DFT results

monoclinic Na2I3Br6 [C2/c, monoclinic] was studied in r2SCAN+rVV10, where its field gradient Vzz (Na) equals -0.26 ×10²¹ V/m², its field gradient's asymmetry (Na) equals 0.49, its quadrupole coupling size (Na) equals 0.657 MHz and its highest NQR line (Na) equals 0.342 MHz.
Within r2SCAN+rVV10, triclinic C3H7KN8O4 [P-1, triclinic] is found to have a field gradient Vzz (K) of -0.72 ×10²¹ V/m², a field gradient's asymmetry (K) of 0.41, a quadrupole coupling size (K) of 1.06 MHz and a highest NQR line (K) of 0.542 MHz.
Within r2SCAN+rVV10, TlAg2TaS4 [Ama2] is found to have a field gradient Vzz (Tl) of -8.23 ×10²¹ V/m², a field gradient's asymmetry (Tl) of 0.28, a field gradient Vzz (Ta) of -4.75 ×10²¹ V/m², a field gradient's asymmetry (Ta) of 0.04, a quadrupole coupling size (Ta) of 364 MHz and a highest NQR line (Ta) of 78.1 MHz.
Within r²SCAN, orthorhombic Ta4FeC2 [Cmcm, orthorhombic] is found to have a field gradient Vzz (Fe) of -3.65 ×10²¹ V/m², a field gradient's asymmetry (Fe) of 0.85, a field gradient Vzz (C) of -0.40 ×10²¹ V/m² and a field gradient's asymmetry (C) of 0.29.
Within r²SCAN, monoclinic Ti4Au3Al2 [C2/m, monoclinic] is found to have a field gradient Vzz (Al) of 1.73 ×10²¹ V/m², a field gradient's asymmetry (Al) of 0.39, a quadrupole coupling size (Al) of 6.13 MHz and a highest NQR line (Al) of 1.79 MHz.
Within r²SCAN, Sr2IrInN [P4/mmm] is found to have a field gradient Vzz (Sr) of -6.37 ×10²¹ V/m², a field gradient's asymmetry (Sr) of 0.60, a quadrupole coupling size (Sr) of 47.0 MHz, a highest NQR line (Sr) of 7.60 MHz, a field gradient Vzz (In) of -3.74 ×10²¹ V/m² and a field gradient's asymmetry (In) of 0.00.
Within r2SCAN+rVV10, CsGdMnTe3 [Cmcm] is found to have a field gradient Vzz (Cs) of 3.31 ×10²¹ V/m², a field gradient's asymmetry (Cs) of 0.37, a quadrupole coupling size (Cs) of 0.275 MHz, a highest NQR line (Cs) of 0.058 MHz, a field gradient Vzz (Gd) of 4.85 ×10²¹ V/m² and a field gradient's asymmetry (Gd) of 0.06.
orthorhombic TaGa3 [Imm2, orthorhombic] was studied in r²SCAN, where its field gradient Vzz (Ta) equals -19.2 ×10²¹ V/m², its field gradient's asymmetry (Ta) equals 0.41, its quadrupole coupling size (Ta) equals 1469 MHz and its highest NQR line (Ta) equals 309 MHz.